CN adsorbed on the Ni (111) facet | rev-vdW-DF2 | smallest bond length between C of the adsorbate and Ni of the surface: 1.86 Å | smallest bond length between N of the adsorbate and Ni of the surface: 2.00 Å | length of the C–N bond in the adsorbed state: 1.25 Å
CO on an initially clean (010) face of NiSi, orthorhombic Pnma cell, shortest axis b, undissociated, 0.89 molecules/nm² | RPBE (remark: the thin slab distorts; the surface is metastable, as it has a lower form) | shortest C_ads–Ni_surf bond distance: 1.81 Å
CN on δ-Ni2Si(100), Ni-terminated, in the b < a < c axis setting | rev-vdW-DF2 | smallest bond length between C of the adsorbate and Ni of the surface: 1.84 Å | smallest bond length between N of the adsorbate and Ni of the surface: 1.96 Å | length of the C–N bond in the adsorbed state: 1.19 Å
Cr(CO)6 on an initially clean (110) surface of NiAl, undissociated, 1.08 molecules/nm² | vdW-DF2 (remark: at best metastable, as a reacted form is lower in r2SCAN+rVV10) | shortest C_ads–Ni_surf bond distance: 1.92 Å